Computed values

formula; system; method; remark; impurity segregation energy with respect to the substitutional position in bulk Mo (negative = attractive) [eV]
Sc at the Σ13 (510)[001] symmetric tilt grain boundary in bcc Mo; solute on the Mo site 3.5 Å away from the interface plane, boundary area of 0.76 nm² per solute atom; r²SCAN; this method missed its lab check; -0.04
Sn at the coincidence boundary between Mo (110) and Ru (0001); most open Mo lattice site, one substitutional solute per 1.05 nm² of interface, 15:16 surface-cell coincidence, 24.7° rotation between lattices, Ru strain 3% / 0.9%; r²SCAN; "not checked against measurements; an idealized interface, with no sites tried inside the Ru"; -0.40